1. ScZrV2Si2 in P4mm, no. 99: r2SCAN meta-GGA volume 16.5 Å³ per atom